| formula | space group | functional | volume per atom [Å³ per atom] |
|---|---|---|---|
| Gd₃NSe₃ | Pnma | r2SCAN | 23.9 |
| Y2NICl2 | C2/m | r2SCAN+rVV10 | 27.3 |
| As₄SnSr₄ | P4̄3n | r2SCAN+rVV10 | 30.6 |
| CaAg4Al2 | I4/mmm | r2SCAN | 18.5 |
| OTi₂Zr | Cmmm | r2SCAN+rVV10 | 14.7 |
| NiAs-type AsTi | P6₃/mmc | r2SCAN+rVV10 | 17.5 |
| B₂Rh₃Tb | P6/mmm | r2SCAN | 13.1 |
| Y7ZrSi8O28 | P1 | r2SCAN | 12.8 |